First-principles data

DFT-r2SCAN gives Mo at the Ru/TiN coincidence phase boundary, (0001) plane of Ru against the N-terminated (111) plane of TiN (most favorable segregation site, 1 solute per 1.01 nm², supercell with 16:13 surface cells, rotation angle 13.9°, in-plane strains in TiN of 0.3% and 0.3%) (remark: an idealized interface, with no sites tried inside the TiN) a shortest Mo-N distance from the solute of 2.12 Å, a shortest Mo-Ru distance from the solute of 2.66 Å, a Bader charge of the Mo solute of 1.20 e, a Hirshfeld magnetic moment of the Mo solute of 0.00 μB and a Voronoi volume of the Mo solute of 12.4 Å³.